* W<sub>2</sub>CoCuAl<sub>4</sub> in R-3m, no. 166: EAM (force field) lowest Γ-point phonon frequency excluding acoustic modes (imaginary reported as negative) 32.20 cm^-1
* V3Re4 in R-3: PET-OMAD-S (machine-learned potential) lowest Γ-point phonon frequency excluding acoustic modes (imaginary reported as negative) 118.9 cm^-1
* ThTeF2 in Pmmn: PBEsol lowest Γ-point phonon frequency excluding acoustic modes (imaginary reported as negative) 66.42 cm^-1
* Na<sub>2</sub>MgZnF<sub>6</sub> in R3, no. 146: SevenNet-0 (machine-learned potential) lowest Γ-point phonon frequency excluding acoustic modes (imaginary reported as negative) 79.10 cm^-1
* TiCo<sub>5</sub>As in P4/mmm, no. 123: PET-OMat-S (machine-learned potential) lowest Γ-point phonon frequency excluding acoustic modes (imaginary reported as negative) 120.1 cm^-1
* Ti2Cu3Ru in Cmmm: PBEsol lowest Γ-point phonon frequency excluding acoustic modes (imaginary reported as negative) 141.9 cm^-1
* Cd<sub>6</sub>Zn in R-3, no. 148: SevenNet-l3i5 (machine-learned potential) lowest Γ-point phonon frequency excluding acoustic modes (imaginary reported as negative) 31.45 cm^-1
* Ca<sub>3</sub>Nb<sub>2</sub>O<sub>8</sub> in R-3m, no. 166: SevenNet-0 (machine-learned potential) lowest Γ-point phonon frequency excluding acoustic modes (imaginary reported as negative) -92.81 cm^-1
* C<sub>6</sub>H<sub>4</sub>S<sub>4</sub> in P-1, no. 2, at a pressure of 4 GPa: rVV10 lowest Γ-point phonon frequency excluding acoustic modes (imaginary reported as negative) 37.34 cm^-1
* C<sub>5</sub>H<sub>5</sub>NO<sub>3</sub> in Pnma, no. 62, at a pressure of 4 GPa: r2SCAN+D3(BJ) lowest Γ-point phonon frequency excluding acoustic modes (imaginary reported as negative) -30.73 cm^-1
* MnAu<sub>6</sub>Zn in C2/m, no. 12: MACE-MPA-0 (machine-learned potential) lowest Γ-point phonon frequency excluding acoustic modes (imaginary reported as negative) 35.28 cm^-1
* MnAu<sub>5</sub>Ag<sub>2</sub> in I4/mmm, no. 139: SevenNet-0 (machine-learned potential) lowest Γ-point phonon frequency excluding acoustic modes (imaginary reported as negative) 33.86 cm^-1
* thiourea (CH4N2S) in Pnma: r2SCAN+D3(BJ) (remark: doubtful) lowest Γ-point phonon frequency excluding acoustic modes (imaginary reported as negative) -32.46 cm^-1
* La<sub>6</sub>ZrNbBi<sub>10</sub> in P-31m, no. 162: PET-OMAD-S (machine-learned potential) lowest Γ-point phonon frequency excluding acoustic modes (imaginary reported as negative) 37.21 cm^-1
* K<sub>2</sub>ZrTaN<sub>6</sub> in Fm-3m, no. 225: PBEsol lowest Γ-point phonon frequency excluding acoustic modes (imaginary reported as negative) 144.7 cm^-1
* RhCu<sub>6</sub>Pt in P-6m2, no. 187: PET-OMat-S (machine-learned potential) lowest Γ-point phonon frequency excluding acoustic modes (imaginary reported as negative) 82.82 cm^-1